{"compound": "LuRhPtAu", "space_group": "Pmmm, #47", "system": "lattice parameters set to ScRhPtAu values", "method": "r2SCAN", "theoretical electronic band gap [eV]": 0.0}
{"compound": "chalcopyrite CuBSe2", "method": "HSE12", "theoretical electronic band gap [eV]": 2.7}
{"compound": "AlBAs2", "space_group": "P-4m2, #115", "system": "+0.8% axial strain in the [001] direction", "method": "HSE06", "theoretical electronic band gap [eV]": 1.3}
{"compound": "PbAg2Se2", "space_group": "P-3m1, #164", "method": "HSE06", "theoretical electronic band gap [eV]": 1.0}
{"compound": "TiPtAl2", "space_group": "P4/mmm, #123", "system": "lattice parameters set to TiNiAl2 values", "method": "LAK", "theoretical electronic band gap [eV]": 0.0}
{"compound": "phi-AgIn2", "space_group": "I4/mcm, #140", "system": "-4.5% (110) biaxial strain", "method": "HSE06", "theoretical electronic band gap [eV]": 0.0, "measured": "unstrained AgIn2 (C16, I4/mcm): band gap = 0 eV (a metal, no gap)"}
{"compound": "wurtzite BeS", "space_group": "P63mc", "system": "at 4.5 GPa", "method": "HSE06", "theoretical electronic band gap [eV]": 4.5, "measured": "BeS (F-43m) at ambient pressure: band gap = 5.5 eV"}
{"compound": "Zn2Si2PAs3", "space_group": "C2, #5", "system": "+3% equibiaxial strain in (001), other strain components zero", "method": "DD-RSH-CAM", "theoretical electronic band gap [eV]": 1.8}